Q: What does HSE give for a (101)-oriented La4YSn3 surface in I4/mcm (11.1-Å-thick slab)?
A: The E_vac − EF is 3.07 eV.

Q: What does HSE give for a (100)-oriented FeIr2Rh surface in I4/mmm (7.6-Å-thick slab)?
A: The E_vac − EF is 4.70 eV.